Computed values

| Crystal | Case | Method | Remark | Result |
|---|---|---|---|---|
| amorphous GaZnO_x (Ga/Zn = 1/5) | O atom (neighbours Zn at 1.96 Å (which has 4 O), Zn at 1.97 Å (4 O), Zn at 2.02 Å (4 O), Zn at 2.07 Å (4 O)), no defects, quench #4, broadening = 1 eV, energy calibrated to expt. ZnO peak | LAK with a full core hole on r2SCAN geometries | not checked against measurements; a learned potential made the glass | O K-edge σ<sub>abs</sub> at peak 1 of 2 1.13 Mb; oxygen K-edge photoabsorption cross section at peak 2 of 2 0.39 Mb |
| non-crystalline In–Ga–Zn oxide with [In]:[Ga]:[Zn] = 2:1:2 | O atom (neighbours Ga at 1.93 Å (which has 3 O), In at 2.06 Å (5 O), In at 2.08 Å (4 O); 2.99 Å from the defect) at an O vacancy (charge 0; the missing O was bonded to 1 In, 1 Ga and 1 Zn; nearest metals Ga at 1.7 Å, Zn at 1.8 Å, Zn at 2.6 Å, In at 2.9 Å and Ga at 3.7 Å), broadened by 1 eV, energy scale aligned to the experimental peak of ZnO | LAK with a full core hole on r2SCAN geometries | not checked against measurements; a learned potential made the glass | O K-edge σ<sub>abs</sub> at peak 1 of 2 0.96 Mb; oxygen K-edge photoabsorption cross section at peak 2 of 2 0.64 Mb |
| amorphous InGaO_x (In/Ga = 1/2) | O atom (neighbours Ga at 1.89 Å (which has 5 O), Ga at 1.91 Å (5 O), In at 2.11 Å (5 O)), no defects, quench #5, broadening = 1 eV, energy calibrated to expt. ZnO peak | r2SCAN with half a core hole | not checked against measurements; a learned potential made the glass | O K-edge σ<sub>abs</sub> at peak 1 of 2 1.02 Mb; oxygen K-edge photoabsorption cross section at peak 2 of 2 1.02 Mb |
| amorphous InGaO_x (In/Ga = 2/1) | O atom (neighbours In at 2.12 Å (which has 5 O), In at 2.20 Å (6 O), In at 2.31 Å (6 O), In at 2.33 Å (5 O)), no defects, quench #1, broadening = 1 eV, energy calibrated to expt. ZnO peak | r2SCAN with half a core hole | not checked against measurements; a learned potential made the glass | O K-edge σ<sub>abs</sub> at peak 1 of 4 1.36 Mb; oxygen K-edge photoabsorption cross section at peak 2 of 4 1.20 Mb; O K-edge XANES peak cross-section (peak 3 of 4) 0.70 Mb; O K-edge XAS peak cross-section (peak 4 of 4) 0.49 Mb |
| amorphous InGaO_x (In/Ga = 3/1) | O atom (neighbours In at 2.03 Å (which has 6 O), In at 2.09 Å (5 O), In at 2.16 Å (6 O)), no defects, quench #7, broadening = 1 eV, energy calibrated to expt. ZnO peak | r2SCAN with half a core hole | not checked against measurements; a learned potential made the glass | O K-edge σ<sub>abs</sub> at peak 1 of 3 1.11 Mb; oxygen K-edge photoabsorption cross section at peak 2 of 3 0.92 Mb; O K-edge XANES peak cross-section (peak 3 of 3) 0.57 Mb |
| amorphous In-Ga-Zn oxide (In:Ga:Zn = 1:2:1) | O atom (neighbours Ga at 1.82 Å (which has 4 O), Zn at 1.97 Å (4 O), In at 2.05 Å (5 O)), defect-free, quenched sample 6, 1 eV broadening, energy scale calibrated to ZnO's measured peak | r2SCAN with half a core hole | not checked against measurements; a learned potential made the glass | O K-edge σ<sub>abs</sub> at peak 1 of 2 1.10 Mb; oxygen K-edge photoabsorption cross section at peak 2 of 2 0.86 Mb |
| amorphous In-Zn oxide (In:Zn = 1:2) | O atom (neighbours Zn at 2.01 Å (which has 4 O), Zn at 2.03 Å (4 O), In at 2.21 Å (6 O), In at 2.23 Å (5 O)), defect-free, quenched sample 2, 1 eV broadening, energy scale calibrated to ZnO's measured peak | r2SCAN with half a core hole | not checked against measurements; a learned potential made the glass | O K-edge σ<sub>abs</sub> at peak 1 of 4 1.06 Mb; oxygen K-edge photoabsorption cross section at peak 2 of 4 0.77 Mb; O K-edge XANES peak cross-section (peak 3 of 4) 0.56 Mb; O K-edge XAS peak cross-section (peak 4 of 4) 0.52 Mb |
| amorphous In-Ga-Zn oxide (In:Ga:Zn = 3:1:2) | O atom (neighbours In at 2.09 Å (which has 5 O), In at 2.10 Å (5 O), In at 2.15 Å (5 O)), defect-free, quenched sample 6, 1 eV broadening, energy scale calibrated to ZnO's measured peak | r2SCAN with a full core hole | not checked against measurements; a learned potential made the glass | O K-edge σ<sub>abs</sub> at peak 1 of 5 1.18 Mb; oxygen K-edge photoabsorption cross section at peak 2 of 5 0.68 Mb; O K-edge XANES peak cross-section (peak 3 of 5) 0.74 Mb; O K-edge XAS peak cross-section (peak 4 of 5) 0.36 Mb; O K-edge XAS peak cross-section (peak 5 of 5) 0.43 Mb |